1. La2TaNbO8 in P2: PBEsol mean distance from La to its 8 nearest neighbours 2.486 Å